With LDA, we obtain for the Mn₂Co₂SiGe (112̄0) surface (P6̄m2, No. 187) (4.0 Å thick film) (remark: doubtful: it includes the strain energy of another functional's geometry) a surface formation energy of 2.45 J m⁻².

With r2SCAN+rVV10, we obtain for the Li₂Cu₂TiS₄ (001) surface (I4̄2m, No. 121) (5.6 Å thick film) a surface formation energy of 0.55 J m⁻².

With GGA-PBEsol, we obtain for the (001) surface of MnAu2Sn6 (Immm) (21.4 Å film) a surface formation energy of 0.53 J m⁻².

Calculations on the (100) surface of CdHg2SSe2 (Cmc21) (19.2 Å film) with vdW-DF2 (remark: doubtful: it includes the strain energy of another functional's geometry) yield a surface formation energy of 0.19 J m⁻².